DFT results

With LAK, we obtain for TaWNbP3 in Cm (remark: doubtful: it includes the strain energy of another functional's geometry) an E_f of -0.75 eV per atom. With HSE06@PBE, we obtain for TlInClBr in P4mm a theoretical E_g (direct) of 1.831 eV.